Compound, Symmetry, System, Functional, Remark, Isotropic ¹⁷O hyperfine coupling a [MHz], Axial ¹⁷O hyperfine coupling b (A∥ = a + 2b) [MHz]
θ-Al2O3, C2/m, "N_O-N_O, charge -1, spin 1/2, on the O site with 3 Al at a mean 1.79 Å and the O site with 3 Al at a mean 1.79 Å, about C2h symmetry, nucleus: O with 3 Al at 1.78 to 1.87 Å, 2.92 Å from the atom with the most spin, mean of 4 alike", r2SCAN on HSE06 geometries, this charge is never the stable one; in a test radical the isotropic part was over 25% off the all-electron value, -2.62, -1.28
monoclinic HfO2, -, "S_O-Ba_Hf, charge +1, spin 1/2, on the O site with 3 Hf at a mean 2.08 Å, about C1 symmetry, nucleus: O with 4 Hf at 2.12 to 2.29 Å and 1 O at 2.44 Å, 2.78 Å from the atom with the most spin", r2SCAN on HSE06 geometries, this charge is never the stable one; in a test radical the isotropic part was over 25% off the all-electron value, -4.72, -2.48